Computed values

Compound; Method; Remark; Result
Os(0001)/LiTaO3(10−10) stack; r²SCAN+rVV10 with HSE06 band edges; -; electron barrier 1.64 eV
I4/mmm ZrH2(101)/R-3c InF3(0001), coincidence cell 2; r²SCAN+rVV10 with HSE06 band edges; this method failed a lab check: a barrier's change between two metals on one substrate; "electron barrier 0.207 eV; hole barrier 6.23 eV"